First-principles data

* tetragonal YCoGa5 (P4/mmm): r²SCAN V/N 16.9 Å³ per atom
* monoclinic InSiTe3 (C2/m): rev-vdW-DF2 V/N 31.7 Å³ per atom
* orthorhombic Zr3Rh5 (Cmcm): r²SCAN V/N 16.4 Å³ per atom
* CsGeIBr2 (P212121): r2SCAN+rVV10 V/N 36.1 Å³ per atom
* cubic Th3ScPb3Bi (Pm-3m): r²SCAN V/N 32.9 Å³ per atom
* hexagonal CaCuZn3Al (P-6m2): GGA-PBEsol V/N 16.6 Å³ per atom
* ZnGa2GeO6 (R3): HSE V/N 9.6 Å³ per atom
* Mg6Hg5 (Ibam): r²SCAN V/N 21.5 Å³ per atom